DFT results

1. Mo(321) with adsorbed CH3CC: rev-vdW-DF2 closest C(ads)–Mo(surf) contact 2.14 angstrom, maximum C–C bond distance in the adsorbate 1.51 angstrom, maximum C-H bond length within the adsorbate 1.11 angstrom